Simulation summary

With PBEsol+DMFT, we obtain for PdTeI$_{2}$ (space group P2$_{1}$/m) (+2.25% [100]/[010] shear strain) a largest lasting moment of a d shell in the paramagnet of 0.000 μB, a largest instantaneous moment of a d shell of 0.713 μB and a mass enhancement of the quasiparticles of 1.011.
With PBEsol, we obtain for Zr$_{2}$Pt$_{3}$ (space group Cmcm) a density of states within about 0.2 eV of the Fermi level of 0.516 states/eV per atom.